{"compound": "substitutional P on the Ge site at the GaAs/Ge(110) interface", "system": "1.46×10¹⁴ per cm²", "method": "hybrid DFT (HSE06)", "segregation energy (from the interior of Ge) [eV]": -0.13}
{"compound": "tetragonal magnesium germanium arsenide (110) with a tetragonal InGaP2(112) [zincblende (110)] overlayer", "method": "hybrid DFT (HSE06)", "remark": "not checked against measurements", "valence offset (film less substrate) [eV]": -0.06, "conduction offset (film less substrate) [eV]": 0.21}
{"compound": "monoclinic tricalcium tungstate (10-1) covered by cubic lanthanum tristannide (110)", "method": "r2SCAN+rVV10", "shortest distance across [Å]": 2.16, "interface dipole [eV]": 0.28}
{"compound": "RhBi/diamond(110)", "method": "r2SCAN with HSE06 band edges", "remark": "this method failed its lab check", "electron barrier [eV]": 4.26, "hole barrier [eV]": 1.04}
{"compound": "film of Dy0.9Si0.1O1.55 on gallium nitride", "method": "dielectric-dependent PBE0", "remark": "a learned potential made the glass; 4f levels left out", "computed insulator gap [eV]": 5.625}
{"compound": "cubic ruthenium monosilicide (110) covered by orthorhombic Ru2Si(001)", "method": "r2SCAN+rVV10", "shortest distance across [Å]": 2.28, "interface dipole [eV]": -0.53}
{"compound": "gallium replacing silicon at the interface between type-B CoSi2(111) and Si(111)", "system": "1.95×10¹⁴ per cm²", "method": "hybrid DFT (HSE06)", "remark": "an idealized interface; the same calculation in r2SCAN failed its lab check", "shift of the electron barrier (doped less clean) [eV]": 0.07}
{"compound": "cubic silicon(110) covered by orthorhombic BaPd(010)", "method": "r2SCAN+rVV10", "shortest distance across [Å]": 2.32, "interface dipole [eV]": -2.92}